Calculated properties

Within ωB97M-V//ωB97X-D3(BJ), the gas-phase dissociative electron attachment e⁻ + TiCl3(StBu) → TiCl3⁻ + StBu (remark: not checked against measurements; far from the other functionals) is found to have a thermodynamic threshold energy at 0 K of 0.32 eV.
The Pb_Si defect in zinc-blende GeSi (modeled as ordered, uncharged defects at 1E20/cm³) was studied in PBEsol (partly with r²SCAN force constants) + T-matrix and Boltzmann transport (remark: the same calculation in r2SCAN missed its lab check; the real, disordered material conducts heat much less well), where its mean defect scattering rate of 0.5 THz phonons equals 0.094 ns⁻¹, its mean defect scattering rate of 1 THz phonons equals 3.8 ns⁻¹, its mean defect scattering rate of 1.5 THz phonons equals 400 ns⁻¹, its mean defect scattering rate of 2 THz phonons equals 34 ns⁻¹, its mean defect scattering rate of 3 THz phonons equals 47 ns⁻¹ and its mean defect scattering rate of 4 THz phonons equals 52 ns⁻¹.
An In atom (neighbours O at 2.04, 2.05, 2.05 and 2.09 Å; nearest metal Zn at 3.24 Å; 4.51 Å from the defect) at an O vacancy (charge +1; the missing O was bonded to 1 In, 1 Ga and 2 Zn; nearest metals Ga at 1.7 Å, Zn at 2.3 Å, In at 2.4 Å, Zn at 2.5 Å and Zn at 3.3 Å) in amorphous In-Ga-Zn oxide (In:Ga:Zn = 4:1:1) was studied in HSE06 on r²SCAN geometries (remark: not checked against measurements; a learned potential made the glass; it may ionize in a larger cell; this method's Ga and In couplings were 30 to 70% too small in two measured radicals; the isotropic part lacks core polarization; this form is never the stable one in HSE06), where its isotropic ¹¹⁵In HFCC equals 46.5 MHz, its ¹¹⁵In hyperfine coupling tensor principal component (smallest in magnitude) equals 45.1 MHz, its principal ¹¹⁵In hyperfine coupling constant of intermediate magnitude equals 45.3 MHz and its A_max(¹¹⁵In) (hyperfine principal value of largest magnitude) equals 49.2 MHz.
Within r²SCAN+rVV10, the reaction Si-O + H2 → Si-H + H-O of one molecule with one Si-O bond in Si2N2O in the amorphous state (at one 1.68 Å bond picked for a low product, with the attacked Si bonded to 3 O and 1 N, and the leaving O to 2 Si at an angle of 89° to the bond, at the transition state) (remark: a learned potential made the glass) is found to have a Bader charge on the attacked Si atom of 3.15 e, an atoms-in-molecules (AIM) net charge of the leaving oxygen of -1.55 e, a Bader charge q of the attacking H from the incoming molecule of -0.59 e and a Bader charge on the transferred H atom of 0.52 e.
Within RPBE//r²SCAN+rVV10, a neutral In atom on Si's site in clean Si(001)-2×1 whose outermost atomic layer is Sb (surface cell area 2.36 nm²) (remark: r2SCAN+rVV10 missed its lab check; includes a rearrangement of the surface; its electronic state is in doubt) is found to have a third-layer segregation energy under a dimer row, referenced to the ninth layer, negative if favourable of 0.09 eV.
Reacted HfBr4 (split into Br3Hf (on O and Si) and Br (on Si)) on dried amorphous SiO2, with strained, exposed Si and 1.4 free OH per nm² (coverage 0.69 per nm²) was studied in r²SCAN on r²SCAN+rVV10 geometries (remark: one small patch, and a learned potential made the glass; the surface is metastable, as it has a lower form; other products may be lower), where its vacuum-level shift upon adsorption (vs. the adsorbate-free surface) equals 0.30 eV.
Within rev-vdW-DF2//r²SCAN+rVV10, the reaction SiH4(g) + Cl* → H* + SiH3Cl(g) (exchange with a surface group; the two bonds swap partners) at a surface Ge atom on Cl-covered Ge(001)-2×1 (2.56 nm² cell) (remark: not checked against measurements) is found to have a ΔE‡ (from the adsorbed state) of 1.15 eV, an apparent barrier referenced to separated reactants of 1.05 eV, an energy barrier of the reverse surface reaction, from adsorbed products of 1.31 eV and an E_a,overall incl. desorption (largest energy increase from any state to a later one) of 1.15 eV.
A self-supporting film (orientation (001), thickness 0.61 nm) of tetragonal titanium monoaluminide (TiAl) [No. 123] (indices of the four-atom cell, 3 atomic layers, both faces Al-terminated, 300 K, current along [1-10]) was studied in PBEsol on rescaled r²SCAN geometries (remark: not checked against measurements), where its ballistic conductance divided by width (G_b/W) equals 4.18 G₀/nm, its G_ballistic/A equals 0.534 ×10¹⁵ S/m², its (G_bal/A)/(G_bal/A)_bulk equals 0.602 and its σ/σ_bulk in the constant relaxation time approximation with τ = τ_bulk equals 0.525.
Within RPBE, the bcc Mo(110) / Mo-terminated W5Si3-type Mo5Si3(110) junction (layers listed bottom to top, 18:4 commensurate supercell, up to 1.8% strain, close-packed directions misaligned by 7° between successive crystals) (remark: the same calculation in r2SCAN missed its lab check; an idealized interface; a lower electronic state may exist) is found to have a work of adhesion between bottom Mo and top Mo5Si3 of 3.87 J m-2.
Within ωB97X-D3(BJ), gaseous W(NtBu)2(NMe2)2⁻ (doublet, anion of: bis(tert-butylimido)bis(dimethylamido)tungsten (BTBMW)) is found to have a center-to-ligand d_min(W–N) of 1.789 Å, a maximum centre-to-ligand W–N distance of 2.054 Å, a smallest N–W–N bond angle of 88 deg and a largest ∠N–W–N of 117 deg.
The Cr_Zr defect in monoclinic zirconium(IV) oxide [No. 14] (μ_tot(q = +2) = 0 μB, μ_tot(q = +1) = 1 μB) was studied in r²SCAN (remark: the same atoms are lower as another defect; the spin is unsure), where its ΔQ in the one-dimensional configuration coordinate diagram (+2/+1) equals 2.54 amu^½ Å and its largest atomic displacement between the +2 and +1 charge states equals 0.33 Å.
a free pair of neutral hydrogen and hafnium atoms (screened-to-unscreened ratio of the internuclear potential, for the lowest state found) was studied in scalar-relativistic r²SCAN (remark: not checked against measurements), where its screening function Φ(R = 0.3 Å) equals 0.141, its screening function Φ(R = 0.35 Å) equals 0.113 and its screening function Φ(R = 0.4 Å) equals 0.0912.
MoOCl4 adsorbed on a full inhibitor layer of butanal (bound by butanal → C4H7O* + ½ H2; 5.6 per nm²) on TiN (100), bare (1.78 nm² slab cell, gas phase at 10 Pa) was studied in transition-state theory on rev-vdW-DF2//r²SCAN+rVV10 (remark: not checked against measurements; each molecule is taken to wait as the bound ion; the adsorbed precursor is ionized, so this holds only at about one per cell; with estimated vibrations), where its base-10 logarithm of the equilibrium fractional coverage of the intact adsorbate at 400 °C, without reactions equals -3.2.
Within harmonic transition-state theory on optB88-vdW//rev-vdW-DF2, decomposition of adsorbed CHCHCHCCCHO to adsorbed CHCCCHO and adsorbed C2H2 on the Mo(110) surface (remark: the same calculation in rev-vdW-DF2 missed its lab check on barriers) is found to have a log₁₀ of the forward rate constant k_f (s⁻¹) at 200 °C of 8.0, a log₁₀ of the forward rate constant k_f (s⁻¹) at 300 °C of 8.9, a log₁₀ of the forward rate constant k_f (s⁻¹) at 400 °C of 9.6 and a log10 of the reverse reaction rate per site in s⁻¹ at unit coverages and 300 °C of 0.6.
gaseous P(NMe2)3 (name: tris(dimethylamino)phosphine) was studied in ωB97M-V//ωB97X-D3(BJ) (remark: not checked against measurements), where its vertical IE equals 7.56 eV and its adiabatic ionization potential equals 6.80 eV.
2H-WSe2 (P63/mmc) with As on 2.08% of the Se sites (6.7×10²⁰ cm⁻³) (bulk layered crystal, periodic array of neutral dopants, at the undoped r2SCAN+rVV10 lattice) was studied in r²SCAN on r²SCAN+rVV10 geometries (remark: the same calculation in HSE06 missed its lab check), where its relative change in the optical effective mass due to spin-orbit coupling for the undoped host at the same hole density in the rigid-band approximation equals -11 %.